[DFT (PBEsol)] Li2CaMgBr4Cl2 (P1), -1% uniaxial strain along [010]: average volume per atom = 24 Å^3/atom
[r2SCAN meta-GGA] β-As2Co2O7 (C2/m, #12), at 5 GPa (remark: without LO-TO splitting): highest phonon wavenumber at q = 0 (without LO–TO splitting) = 1026 cm^-1
[DFT-LDA] NiAs-type ScTe, -1.5% uniaxial strain along [11-20]: lowest zone-centre optic mode frequency (negative when imaginary) = 124.7 cm^-1
[PBE0-1/3] Cd2S2Te3Zn3 (Cm, #8): average volume per atom = 27 Å^3/atom
[r2SCAN meta-GGA] Ca3N8Ru2Sr5 (P1, #1) (remark: doubtful: the cell and its end members may not have kept one structure): enthalpy of mixing ΔH_mix from the P-1 end members Ca4RuN4 and Sr4RuN4 = 1.098 meV/atom
[r2SCAN meta-GGA] Y3Zn (P4/mmm, #123): near-Fermi-level density of states (DOS, window half-width ≈ 0.2 eV) = 1.210 states/eV per atom, avg. Fermi velocity vF = 2.378 10⁵ m/s, Drude plasma energy ħω_p averaged over directions = 2.711 eV, ab-plane unscreened plasma frequency = 2.866 eV, intraband plasma frequency ωp (E ∥ c) = 2.371 eV, ρ0λ averaged over transport directions = 20.17 10⁻¹⁶ Ω m²
[mBEEF] Ge2HfTa2Zr (I4mm, #107): heat of formation = -0.6 eV per atom
[DFT (PBEsol)] Au2InZn3 (P-4m2, #115): K0 = 92 GPa
[optPBE-vdW] CuInMgPt (F-43m, #216): K0 = 105 GPa
[rMS-RPBEl] La2W4SiGe3C2 (I4mm), +1.6% uniaxial strain along [110]: near-Fermi-level density of states (DOS, window half-width ≈ 0.4 eV) = 0.447 states/eV per atom
[DFT (PBEsol)] H4KMgRb (I4mm, #107), at 20 GPa: lowest zone-centre optic mode frequency (negative when imaginary) = 119.0 cm^-1, ε∞ (isotropic average) = 3.790, orientationally averaged refractive index in the long-wavelength limit = 1.947, refractive index difference ne − no = -0.015
[DFT (PBEsol)] CGe5 (P3m1): average volume per atom = 19 Å^3/atom
[PET-OMAD-S (machine-learned potential)] CuP3Si2 (Imm2, #44): K0 = 101 GPa
[TASK] MnO4Pt (P-1, #2): maximum local spin moment = 3.188 Bohr magnetons
[r2SCAN meta-GGA] NaO6Pb2Sc (R3, #146) (remark: without LO-TO splitting): highest phonon wavenumber at q = 0 (without LO–TO splitting) = 588 cm^-1
[r2SCAN meta-GGA] Al5PtZn (P4/mmm, #123), on the lattice of MgPtAl5: nearest-neighbor distance averaged over all atoms = 2.650 Å, average Zn-site bond length (12 nearest neighbors) = 2.898 Å
[PET-OMat-S (machine-learned potential)] AsGa3PSb (Imm2, #44): Hill-averaged shear modulus GH = 35.09 GPa, Young's modulus (Voigt–Reuss–Hill average) = 87.32 GPa, ν (Hill average) = 0.244, calculated Vickers hardness (empirical relation) = 5.298 GPa, polycrystalline longitudinal sound velocity = 4.609 km s⁻¹, vt (polycrystal) = 2.681 km s⁻¹
[r2SCAN meta-GGA] Ba2Pd2TeSe (C2/m): average bond length from Te to its 3 closest atoms = 2.715 Å, average bond length from Se to its 3 closest atoms = 2.634 Å
[r2SCAN meta-GGA] CdK2P2Zn (P-6m2, #187): harmonic mean of the directional hole effective masses = 0.187 m_0
[SOGGA] MoPt2W (P4/mmm, #123): heat of formation = -0.2 eV per atom
[HSE06 hybrid DFT] As2O6Sr (P-31m, #162): computed band-gap energy = 5.6 eV
[MEAM (force field)] L12 FePt3, -1.5% uniaxial strain along [110] (remark: not the ground state): lowest zone-centre optic mode frequency (negative when imaginary) = 121.4 cm^-1
[DFT (PBEsol)] Sb2CrO2Te3 (I4/mmm), on the lattice of Sb2CrO2Se3: net magnetization = 0.3 μB/atom
[MN15-L] Zr3Te2S2Se2 (Cm): near-Fermi-level density of states (DOS, window half-width ≈ 0.4 eV) = 0.198 states/eV per atom